Calculated properties

[r²SCAN] PdAg2F4(213) (I4/mmm), outermost layer F (out of AgF2), subsurface AgF (out of AgF2) and Pd: surface energy = 0.28 J/m²
[r²SCAN] orthorhombic TiGd2O5(210), outermost layer 3 O, subsurface O: surface energy = 0.88 J/m²
[r²SCAN] SnRuPr(001) (Pnma), outermost layer Pr, subsurface Sn: surface energy = 1.31 J/m²
[r²SCAN] Gd2IrO6 (P212121), (120) surface, ending in half a plane of O over half a plane of O, O, IrO, O, Gd2IrO7 and Gd: surface energy = 1.09 J/m²
[r²SCAN] CaSi2(001) (I41/amd), outermost layer a half layer of Ca, subsurface Si: surface energy = 1.06 J/m²
[r²SCAN] Al2Fe3Cr(021) (Cmmm), outermost layer a half layer of Al, subsurface Fe: surface energy = 2.37 J/m²
[r²SCAN] BiY3O3(001) (C2/m), outermost layer Y, subsurface O: surface energy = 1.02 J/m²
[r²SCAN] Cu2BeGeS4 (I-42m), (101) surface, ending in half a plane of Be over S: surface energy = 0.74 J/m²
[r2SCAN+U] VO (Pmmn), (101) surface, ending in VO over VO: surface energy = 1.37 J/m²
[r²SCAN] Cd2Ho(10-10) (P6/mmm), outermost layer Cd, subsurface Ho: surface energy = 1.26 J/m²
[r²SCAN] Cu2O(120) (P21/m), outermost layer a half layer of Cu, subsurface O: surface energy = 0.75 J/m²
[r²SCAN] Na2LiAlF6 (P21/c), (001) surface, ending in half a plane of Na over F: surface energy = 0.62 J/m²